{"compound": "ReMo3S2Se4Te2", "space_group": "P3m1, trigonal", "method": "PBEsol", "theoretical band gap [eV]": 0.00}
{"compound": "Cd4HgTe2Se3", "space_group": "Cm, monoclinic", "system": "(100) in-plane biaxial strain of +1.5%", "method": "Stillinger-Weber (force field)", "energy relative to the unstrained cell [meV/atom]": 3.793, "mean in-plane stress, positive in tension [GPa]": 1.322}
{"compound": "InAt", "space_group": "Fm-3m, cubic", "method": "LDA", "elastic constant C44 [GPa]": 3.48, "Poisson's ratio (Hill average)": 0.311, "longitudinal speed of sound in a polycrystal [km/s]": 2.209, "transverse speed of sound in a polycrystal [km/s]": 1.156, "elastic Debye temperature [K]": 112.9}
{"compound": "Hf2ZrCo3", "space_group": "P4/mmm, tetragonal", "method": "PBEsol+DMFT", "theoretical band gap [eV]": 0.00}